Within DFT-HSE06, triclinic Bi3Sb5O14 (P1, No. 1) (remark: doubtful: it includes the strain energy of another functional's geometry) is found to have an E_mix (ref. Bi4O7 and Sb4O7, both P-1) of 23.53 meV atom⁻¹.